Computed values

formula & system & theory & remark & result \\
\hline
methylated amorphous SiO₂ with 2.8 × 10¹⁴ Si-CH₃/cm² and 1.4 × 10¹⁴ OH/cm² (SiOCH model) & reaction O-H* + HfCp(OMe)3 → O-Hf(OMe)3* + CpH (HfCp(OMe)3 = (cyclopentadienyl)trimethoxohafnium), 1.45 nm² surface unit cell, gas-phase pressure of 10 Pa & transition-state theory on optB88-vdW//r2SCAN+rVV10 & r2SCAN+rVV10 missed its lab check on sticking probabilities; one patch of a glass that a learned potential made; the slab may have a lower form; with estimated vibrations & log10 of the rate constant from the adsorbed state in s⁻¹ at 250 °C 5.8 \\
bare Ru(0001) & reaction [C4H7O2]* + Ru(EtCp)2 → EtCp* + [C4H7O2]Ru(EtCp)* (Ru(EtCp)2 = bis(ethylcyclopentadienyl)ruthenium) at a full inhibitor layer of butanoic acid (bound by nPrCOOH → C4H7O2* + ½ H2; 6.3 per nm²), 1.57 nm² cell, gas at 10 Pa & transition-state theory on optB88-vdW//r2SCAN+rVV10 & not checked against measurements; a structure isn't fully relaxed; a surface atom is drawn up, over an unknown barrier; from a constrained structure, not a true saddle; its electronic state is in doubt; with estimated vibrations & log10 of the rate constant from the adsorbed state in s⁻¹ at 250 °C -92.4 \\
bare (111) face of copper & reaction RuCp2 → Ru(C5H5)* + C5H5* (RuCp2 = bis(cyclopentadienyl)ruthenium), 0.88 nm² surface unit cell, gas-phase pressure of 10 Pa & transition-state theory on rev-vdW-DF2//r2SCAN+rVV10 & this method missed its lab check on sticking probabilities; the saddle may be that of another motion; with estimated vibrations & log10 of the rate constant from the adsorbed state in s⁻¹ at 250 °C -12.2 \\
amorphous HfO2 with 6.7 OH per nm² & reaction O-H* + HfCp2Cl2 → O-Hf(C5H5)Cl2* + CpH (HfCp2Cl2 = dichlorobis(cyclopentadienyl)hafnium) at a full inhibitor layer of acetylacetone (enol) (bound by Hacac + OH* → C5H7O2* + H2O; 3.3 per nm²), 1.19 nm² cell, gas at 10 Pa & transition-state theory on ωB97M-V//r2SCAN+rVV10 & not checked against measurements; from a constrained structure, not a true saddle; one patch of a glass that a learned potential made; with estimated vibrations & log10 of the rate constant from the adsorbed state in s⁻¹ at 250 °C -27.4 \\
a-Si₃N₄ with 4.3 NH₂/nm² and 4.3 NH/nm² & reaction [C6H5O]* + MoO2Cl2 → Cl* + [C6H5O]MoO2Cl at a full inhibitor layer of phenol (bound by phenol → C6H5O* + H*; 1.7 per nm²), less one molecule per cell,, 1.16 nm² surface unit cell, gas-phase pressure of 10 Pa & transition-state theory on HSE06-D3(BJ)//r2SCAN+rVV10 & not checked against measurements; its edge-sharing tetrahedra may be unusually reactive; one patch of a glass that a learned potential made; the slab has a lower form; with estimated vibrations & log10 of the rate constant from the adsorbed state in s⁻¹ at 400 °C -3.4 \\
amorphous Al₂O₃ surface with an OH density of 7.2 nm⁻² & reaction OH* + APTES → C9H22NO3Si* + H2O (APTES = (3-aminopropyl)triethoxysilane), 1.11 nm² surface unit cell, gas-phase pressure of 10 Pa & transition-state theory on ωB97M-V//r2SCAN+rVV10 & r2SCAN+rVV10 missed its lab check on sticking probabilities; a lower path may exist; crowded by its periodic images; one patch of a glass that a learned potential made; the slab has a lower form; with estimated vibrations & log10 of the rate constant from the adsorbed state in s⁻¹ at 250 °C -4.0 \\
bare W(110) & reaction [S]* + Ru(tmm)(CO)3 → [S]Ru(tmm)(CO)2* + CO (Ru(tmm)(CO)3 = tricarbonyl(trimethylenemethane)ruthenium) at a full inhibitor layer of butanethiol (bound by BuSH → C4H9* + S* + ½ H2; 2.7 per nm²), less one molecule per cell,, 1.48 nm² cell, gas at 10 Pa & transition-state theory on optB88-vdW//r2SCAN+rVV10 & not checked against measurements; a lower path may exist; an upper limit; from a constrained structure, not a true saddle; the top may be a constrained point on the way into the layer; with estimated vibrations & log10 of the rate constant from the adsorbed state in s⁻¹ at 250 °C -14.7 \\
amorphous TiO₂ surface with an OH density of 4.1 nm⁻² & reaction C3H9Si* + H2O → C3H10OSi + H* at a full inhibitor layer of (dimethylamino)trimethylsilane (bound by SiMe3(NMe2) + H* → SiC3H9* + C2H7N; 3.4 per nm²), 1.46 nm² surface unit cell, gas-phase pressure of 10 Pa & transition-state theory on rev-vdW-DF2//r2SCAN+rVV10 & r2SCAN+rVV10 missed its lab check on layers' densities and losses; one patch of a glass that a learned potential made; with estimated vibrations & log10 of the rate constant from the adsorbed state in s⁻¹ at 250 °C 0.5 \\
TiN (100), bare & reaction [C6H6N]* + MoO2Cl2 → Cl* + [C6H6N]MoO2Cl at a full inhibitor layer of aniline (bound by aniline → C6H6N* + ½ H2; 4.5 per nm²), 1.78 nm² surface unit cell, gas-phase pressure of 10 Pa & transition-state theory on optB88-vdW//r2SCAN+rVV10 & not checked against measurements; from a constrained structure, not a true saddle; its electronic state is in doubt; the top may be a constrained point on the way into the layer; with estimated vibrations & log10 of the rate constant from the adsorbed state in s⁻¹ at 400 °C -0.1 \\
amorphous Ta2O5 with 4.7 OH per nm² & reaction [C4H12NSi]* + Ru(tmm)(CO)3 → [C4H12NSi]Ru(tmm)(CO)2* + CO (Ru(tmm)(CO)3 = tricarbonyl(trimethylenemethane)ruthenium) at a full inhibitor layer of bis(dimethylamino)dimethylsilane (bound by SiMe2(NMe2)2 + H* → SiC4H12N* + C2H7N; 3.1 per nm²), less one molecule per cell,, 1.27 nm² cell, gas at 10 Pa & transition-state theory on optB88-vdW//r2SCAN+rVV10 & not checked against measurements; an unconfirmed saddle; one patch of a glass that a learned potential made; the slab has a lower form; with estimated vibrations & log10 of the rate constant from the adsorbed state in s⁻¹ at 250 °C -5.2 \\
bare (110) face of molybdenum & reaction MoCp2H2 → MoH(C5H5)2* + H* (MoCp2H2 = bis(cyclopentadienyl)dihydridomolybdenum) at a full inhibitor layer of aniline (bound by aniline → C6H6N* + ½ H2; 2.6 per nm²), 1.54 nm² surface unit cell, gas-phase pressure of 10 Pa & transition-state theory on rev-vdW-DF2//r2SCAN+rVV10 & not checked against measurements; a spectator ligand has slipped on or left its metal; from a constrained structure, not a true saddle; the inhibitors move aside, over an unknown barrier; with estimated vibrations & log10 of the rate constant from the adsorbed state in s⁻¹ at 250 °C -17.6 \\
hydroxylated monoclinic ZrO2(-111), with 4.5 bridging OH per nm² & reaction Ru(tmm)(CO)3 → RuC7H6O3* (in which its C bonds to the surface's O; Ru(tmm)(CO)3 = tricarbonyl(trimethylenemethane)ruthenium), 1.33 nm² cell, gas at 10 Pa & transition-state theory on optB88-vdW//r2SCAN+rVV10 & r2SCAN+rVV10 missed its lab check on sticking probabilities; with estimated vibrations & log10 of the rate constant from the adsorbed state in s⁻¹ at 250 °C 5.0 \\